Simulation summary

r²SCAN gives the Pd₇Sb₂Sn(103) surface [I4/mmm, tetragonal] an E_surf of 1.07 J/m².

r2SCAN+rVV10 predicts that the (001) surface of CaB2C2 [I4/mcm] (remark: may be polar) has an E_surf of 2.05 J/m².

r2SCAN+rVV10 predicts that the ordered Cd₀.₂₅Zn₀.₇₅Se(230) surface [Pmn2₁, orthorhombic] has an E_surf of 0.48 J/m².

GGA-PBEsol gives the SbScZr₂(111) surface [P4₂/mmc, tetragonal] an E_surf of 1.44 J/m².

r²SCAN predicts that the Ir₂Rh(015) surface [Immm, orthorhombic] has an E_surf of 2.69 J/m².

r2SCAN+rVV10 predicts that the BiBrSe₂Sn(310) surface [C2/m, monoclinic] has an E_surf of 0.29 J/m².

r²SCAN gives the ordered TiGe₀.₂₅Si₁.₇₅(010) surface [P1̄, triclinic] an E_surf of 1.61 J/m².

RPBE gives the BPd₆(001) surface [C2/c, monoclinic] an E_surf of 1.01 J/m².

r²SCAN predicts that the MgOSc₂(101̄0) surface [P6₃/mmc, hexagonal] has an E_surf of 1.10 J/m².

r2SCAN+rVV10 predicts that the 1T-platinum ditelluride(0001) surface has an E_surf of 0.26 J/m².

r2SCAN+rVV10 predicts that the Ge₄S₉(111) surface [Pca2₁, orthorhombic] (remark: perhaps lowered by a distortion) has an E_surf of 0.38 J/m².

r²SCAN predicts that the Ga₄Lu₃Ni₂(112̄1) surface [P6̄, hexagonal] (no spin) has an E_surf of 1.45 J/m².